Calculated properties

- Pb3S2Se (Cm, no. 8), neutral vacant selenium site (VSe) (site 2 of 2), 36-atom supercell: hybrid DFT (HSE06) computed widest gap near the Fermi level 0.642 eV, computed gap between filled and empty levels 0.226 eV
- ordered In0.8Al0.2As (100) surface (I-4, no. 82), 19.0 Å thin film: DFT (r2SCAN) mean distance to the nearest neighbour 2.577 Å, distance between the film's outermost nuclei 17.77 Å, shortest distance between two atoms 2.459 Å
- Mg2Rh3In (Cmmm), (010) surface, 13.2 Å film: HSEsol computed band gap 0.0 eV
- Sr3Ca3As4P2 (P-62m), neutral As-on-P antisite, 36-atom cell, from the pure elements: hybrid DFT (HSE06) (remark: doubtful: it includes the strain energy of another functional's geometry) defect formation energy -0.1 eV
- TiNbO4 (110) surface (I4_1md, no. 109), 4.7 Å thin film: HISS computed band gap 0.0 eV
- ordered Zr0.5Ti0.5Si0.5Ge0.5 (010) surface (Pm, no. 6), 5.5 Å thin film: hybrid DFT (HSE06) computed band gap 0.0 eV
- CaTaN2 (R-3m, no. 166): DFT (r2SCAN) density of states within about 0.2 eV of the Fermi level 0.319 states/eV per atom, mean Fermi velocity 5.950 10⁵ m/s
- ordered W0.4Mo0.6Se2, phosphorus atom occupying a selenium lattice site (PSe) (site 2 of 5) in a sheet, 1 out of 20: hybrid DFT (HSE06) (remark: doubtful: the result may have an error that comes from the set-up or the analysis) largest spin moment on one atom 0.295 μB
- Be2BO3F (R-3c), Se substituting for O, 1 in 18: DSH computed widest gap near the Fermi level 8.778 eV, computed gap between filled and empty levels 8.778 eV
- Ni2AuIn (10-10) surface (P6mm, no. 183), 10.2 Å thin film: hybrid DFT (HSE06) computed band gap 0.0 eV
- Cd3STe2 (P3m1, no. 156), neutral vacant cadmium site (VCd) (site 4 of 6), relative to the pure elements, supercell of 48 atoms: MACE-MPA-0 (machine-learned potential) defect formation energy 1.6 eV
- TaVMo2O11 (R3m, no. 160), sheet, thickness of 2 layers: r²SCAN+rVV10 (remark: doubtful) ionization potential 9.1 eV